Simulation summary

Calculations on H (interstitial) at the NiSi2/3C-SiC coincidence interface ((111)∥(111), both Si-terminated) (one solute per 1.13 nm² of interface, lattice-matched at 9:13 surface cells with a 13.9° twist, mismatch strain of 2.9% and 2.9% taken up by SiC) with r2SCAN (remark: not checked against measurements; an idealized interface, with no sites tried inside the SiC; the conductor would break within itself first) yield a fracture-surface segregation energy of an interstitial solute relative to bulk NiSi2, solute on the NiSi2 side (negative if bound) of -2.17 eV. Calculations on interstitial N at the Si-terminated NiSi2(111)/Ta-terminated WC-type TaN(0001) coincidence interface (one solute per 0.88 nm² of interface, lattice-matched at 7:12 surface cells with a 10.9° twist, mismatch strain of -1% and -1% taken up by TaN) with r2SCAN (remark: not checked against measurements; an idealized interface, with no sites tried inside the TaN; the host has moments that may be an artifact; the conductor would break within itself first) yield a fracture-surface segregation energy of an interstitial solute relative to bulk NiSi2, solute on the NiSi2 side (negative if bound) of -0.70 eV.